With rVV10, we obtain for ZrTiSnTe<sub>6</sub> [P3m1] an elastic modulus C<sub>33</sub> of 38.51 GPa, an elastic modulus C<sub>44</sub> of 7.01 GPa and a Hill-averaged Poisson ratio of 0.324. Calculations on ZrTa<sub>2</sub>Rh<sub>9</sub> [P-3m1] with PBEsol yield a V/N of 14.4 A^3/atom.